Computed values

[optB86b-vdW] cubic NbWMo₂ [No. 225]: average volume per atom = 16.1 A^3/atom
[LDA] Sb2SSe2 [P-3m1]: elastic stiffness coefficient c44 = 15.57 GPa, Poisson's ratio (Voigt–Reuss–Hill average) = 0.305
[HSE06] TaV5Nb [P-1], at 20 GPa: density of states within about 0.4 eV of the Fermi energy = 1.055 states/eV per atom
[PBEsol] hexagonal TiV₃C₂N₂ [No. 187]: density of states within about 0.2 eV of the Fermi energy = 0.743 states/eV per atom, spin polarisation near the Fermi level = 30.58 %, largest on-site spin moment = 0.381 Bohr magnetons
[rVV10] monoclinic C₃H₃BrN₂O₃ [No. 11], (001) biaxial strain, ε = +0.5%: average volume per atom = 11.8 A^3/atom
[TASK] tetragonal Sr₄Sc₂C [No. 141], at 4.5 GPa: density of states within about 0.4 eV of the Fermi energy = 1.512 states/eV per atom
[r²SCAN] orthorhombic MgZnS₂ [No. 26], uniaxial strain ε = -1.2% along [010]: average volume per atom = 21.0 A^3/atom
[HSE06] monoclinic Mg₂ZnO₃ [No. 11]: computed minimum vertical band gap = 4.518 eV, mh* (harmonic average over directions) = 1.246 m_e